Calculated properties

With DFT (r2SCAN), we obtain for Au2 Ca2 Mg1 in #12 a colour CIELAB (L*) of 89, a colour CIELAB (a*) of -1, a colour CIELAB (b*) of 6 and a colour CIELAB (C*) of 6.

With DFT (r2SCAN), we obtain for Co8PdS8 in Fm-3m a colour CIELAB (L*) of 82, a colour CIELAB (a*) of -4, a colour CIELAB (b*) of -4 and a colour CIELAB (C*) of 6.

With r²SCAN+U, we obtain for Ca1 Cu3 Ni4 O12 in #204 a colour CIELAB (L*) of 62, a colour CIELAB (a*) of 10, a colour CIELAB (b*) of -5 and a colour CIELAB (C*) of 12.

With DFT (r2SCAN), we obtain for Pt1 Sc1 Zn4 in #51 a colour CIELAB (L*) of 80, a colour CIELAB (a*) of 2, a colour CIELAB (b*) of 2 and a colour CIELAB (C*) of 3.

Calculations on Cu2 Sr3 Zn4 in #12 with DFT (r2SCAN) yield a colour CIELAB (L*) of 85, a colour CIELAB (a*) of -2, a colour CIELAB (b*) of 5 and a colour CIELAB (C*) of 5.

With DFT (r2SCAN), we obtain for ZrNbAg2Ge4 in P4mm a colour CIELAB (L*) of 81, a colour CIELAB (a*) of 1, a colour CIELAB (b*) of 4 and a colour CIELAB (C*) of 5.

With DFT (r2SCAN), we obtain for Ag5Ga in C2/m a colour CIELAB (L*) of 91, a colour CIELAB (a*) of 2, a colour CIELAB (b*) of 6 and a colour CIELAB (C*) of 6.

With DFT (r2SCAN), we obtain for Cu12Al3Si in P4/mmm a colour CIELAB (L*) of 79, a colour CIELAB (a*) of 14, a colour CIELAB (b*) of 5 and a colour CIELAB (C*) of 15.